First-principles data

Task: estimate the rMS-RPBEl result for FeTiNb [Imma, #74] (remark: doubtful: it relaxed to a cell whose proportions differ from the given one's by over 8%).
Answer: N(E) within ~0.2 eV of E_F 0.839 states/eV per atom, spin polarization near E_F 6.25 % and largest local magnetic moment (spin contribution) 0.939 μ_B

Task: estimate the DFT (LDA) result for Ru3Nb2Ti [P4/mmm, #123].
Answer: N(E) within ~0.2 eV of E_F 0.992 states/eV per atom

Task: estimate the DFT (PBEsol) result for CaY2SbN [P4/mmm].
Answer: N(E) within ~0.2 eV of E_F 0.610 states/eV per atom, G_Hill 51.18 GPa, isotropic Young's modulus in the Voigt–Reuss–Hill (VRH) scheme 127.7 GPa, elastic stiffness c11 175.1 GPa, elastic stiffness c12 58.24 GPa and elastic stiffness c13 41.10 GPa

Q: What does DFT (LDA) give for MgCdHgMnO4 [Cm] (on the lattice of MgCdHgZnO4)?
A: The N(E) within ~0.2 eV of E_F is 0.196 states/eV per atom, the spin polarization near E_F is 58.08 % and the largest local magnetic moment (spin contribution) is 4.313 μ_B.